Computed values

Calculations on a surface O atom (bonded to 3 Zr, and to Hf of the adsorbate; 0.3 Å below the adsorbate-free surface's top heavy atom) beside intact adsorbed HfI4 on clean (-111) face of ZrO2 in the monoclinic phase (surface coverage 0.75 nm⁻²) with r²SCAN on r²SCAN+rVV10 geometries yield a ground-state Bader charge of O of -1.34 e and a Bader charge on O in the core-hole state, including the charge of the hole of -0.84 e. Calculations on a surface O atom (bonded to Si, and to Al of the adsorbate; 0.4 Å below the adsorbate-free surface's top heavy atom) beside the adsorbed product of the step O-H* + (O)2AlMe* → (O)3Al* + CH4 (earlier: AlMe3 monomer binds at O-H and loses Me as CH4, then the grafted group loses Me as CH4 to another O-H) on amorphous SiO2 with 4.1 OH per nm² (coverage 0.69 per nm²) with r²SCAN on r²SCAN+rVV10 geometries (remark: one small patch, and a learned potential made the glass; the surface is metastable, as it has a lower form; the product may have lower forms) yield a ground-state Bader charge of O of -1.60 e and a Bader charge on O in the core-hole state, including the charge of the hole of -0.87 e. With r²SCAN on r²SCAN+rVV10 geometries, we obtain for an O atom (bonded to H and C) of intact adsorbed HCOOH on bare Si0.5Ge0.5(100) in the p(2×2) buckled-dimer reconstruction (surface coverage 0.82 nm⁻²) (remark: one random arrangement of the alloy) a ground-state Bader charge of O of -1.20 e. Calculations on a surface O atom (bonded to 2 Ga, and to Si of the adsorbate; 0.1 Å above the adsorbate-free surface's top heavy atom; O-Ga 1.87 to 2.11 Å, O-adsorbate Si 1.64 Å) beside reacted SiH(NMe2)3 (split into C4H12N2Si (on Ga and O), H (on Ga) and C2H6N (on Ga)) on bare (010) β-Ga2O3 (surface coverage 0.73 nm⁻²) with r²SCAN on r²SCAN+rVV10 geometries (remark: the surface is metastable, as it has a lower form; other products may be lower) yield a ground-state Bader charge of O of -1.48 e and a Bader charge on O in the core-hole state, including the charge of the hole of -0.87 e. With r²SCAN, we obtain for an Y–Ga defect pair (Y_Zr–Ga_Hf) in HfZrO4 (HZO) in Pc (polar orthorhombic phase, Hf and Zr in alternate (001) planes, charge 0, atom: O with 1 O at 1.50 Å, 1 Ga at 1.94 Å and 1 Zr at 2.32 Å, 1.9 Å from the defect) a ground-state Bader charge of O of -0.71 e and a defect-induced change in the Bader charge on oxygen of 0.62 e. With r²SCAN, we obtain for a vacancy–Hf defect pair (V_O–Hf_Al) in sapphire (alumina) (q = +1) (remark: the vacancy's electrons may be shared out unevenly) a net atomic charge from Bader analysis for one O atom 3.3 Å from the center of the defect of -1.70 e. Calculations on Zr on Hf's site next to a vacancy of O in monoclinic HfO2 in P21/c (charge -2, on the O site with 4 Hf at 2.14 to 2.25 Å, atom: O with 2 Hf at 1.99 to 2.08 Å and 1 Zr at 2.14 Å, 2.1 Å from the defect) with r²SCAN (remark: the ground state's spin is unsure; the vacancy's electrons may be shared out unevenly) yield a ground-state Bader charge of O of -1.29 e and a defect-induced change in the Bader charge on oxygen of 0.00 e. Calculations on a vacancy–Al defect pair (V_O–Al_Ge) in α-quartz germanium dioxide (charge +1, atom: O with 3 Ge at 1.85 to 2.01 Å, 2.0 Å from the defect) with r²SCAN yield a ground-state Bader charge of O of -1.27 e and a defect-induced change in the Bader charge on oxygen of -0.01 e.